Computed values

KYMgS3 in P21/m
functional: r2SCAN+rVV10
energy separation ΔE to the next valence band: 0.04 eV